Simulation summary

- anti-NiAs-type rhodium monoboride, (10-12) surface: RPBE RPBE molecular adsorption energy of H₂O -0.24 eV